Calculated properties

According to HSE06, ErOI (P4/nmm) (remark: 4f levels left out) has a calculated minimum direct band gap of 4.62 eV.
According to HSE06, HgGa₂S₂ (R3̄m, rhombohedral) has a calculated minimum direct band gap of 1.23 eV.
According to HSE06+D3, GaH2P3O10·2H2O (P2/c) has a calculated minimum direct band gap of 7.51 eV, a density ρ of 2.65 g/cm³ and an energy relative to the most stable decomposition products of 11 meV/atom.
At the HSE06 level, ZrSn₂O₆ (Cmmm, orthorhombic) shows a calculated minimum direct band gap of 3.32 eV.
According to HSE06, Ba₃Co₂F₁₂ (Pn3̄m, cubic) has a calculated minimum direct band gap of 5.38 eV and a calculated band gap including spin-orbit coupling of 5.34 eV.
At the HSE06 level, MgAg₂SiPo₄ (I4̄, tetragonal) shows a calculated minimum direct band gap of 0.43 eV.
At the r2SCAN+U level, Mn₂HF₃ (P2/m, monoclinic) shows a calculated minimum direct band gap of 3.06 eV.
According to HSE06, Sc2WO6 (P42/mnm) has a calculated minimum direct band gap of 3.95 eV.
According to LDA, BaLaScZrO₆ (P2₁/m, monoclinic) has a calculated minimum direct band gap of 3.70 eV and a calculated band gap including spin-orbit coupling of 3.68 eV.
At the HSE06 level, ScSb₃O₆ (P2₁, monoclinic) shows a calculated minimum direct band gap of 3.44 eV.
At the HSE06 level, K₂MgHgCdTe₄ (I222, orthorhombic) shows a calculated minimum direct band gap of 2.11 eV and a calculated band gap including spin-orbit coupling of 1.90 eV.
According to HSE06, Ag₂ZnGeTe₄ (I4̄, tetragonal) has a calculated minimum direct band gap of 0.86 eV.
According to r2SCAN+U, CdNiPt₂O₆ (Cmmm, orthorhombic) has a calculated minimum direct band gap of 1.29 eV.
According to HSE06, TlNdSe₂ (R3̄m, rhombohedral) (remark: 4f levels left out) has a calculated minimum direct band gap of 2.44 eV and a calculated band gap including spin-orbit coupling of 1.63 eV.
At the r²SCAN level, Mg₂AlVO₆ (R3, rhombohedral) shows a calculated minimum direct band gap of 2.45 eV.
According to HSE06, Sr₂Te₇O₁₆ (C2, monoclinic) has a calculated minimum direct band gap of 4.26 eV, a calculated band gap including spin-orbit coupling of 3.97 eV, a density ρ of 5.11 g/cm³ and an energy relative to the most stable decomposition products of 55 meV/atom.